Q: What does r²SCAN+rVV10 give for the reaction C2H4(g) → C2H4* (addition to dangling bonds; one C atom bonds to each site) at an atom of a step's edge and a top atom bonded to it (bare Si and bare C) on otherwise H-terminated 4H-SiC(000-1) with bilayer steps (2.62 nm² surface cell)?
A: The length of the new C-Si bond in the product is 1.90 Å and the length of the new C-C bond in the product is 1.57 Å.